Mn at the (20-21)[1-210] symmetric tilt grain boundary in hcp Ru (1.39 solute atoms per nm²) was studied in DFT (PBEsol) (remark: the same calculation in r2SCAN missed its lab check), where its solute segregation energy from its most stable site in bulk Ru to the most favourable segregation site (negative for exothermic segregation) equals -0.04 eV.